At the ωB97M-V/C-PCM//B3LYP-D4 with no outer waters and a literature proton hydration energy level, the dissociation step [Cr(OH)$_{2}$(H$_{2}$O)$_{4}$]⁺ = [Cr(OH)$_{3}$(H$_{2}$O)$_{3}$] + H⁺ (aqueous) (remark: the same calculation in ωB97M-V/SMD missed its lab check) shows a pKa at 25 °C of 5.7.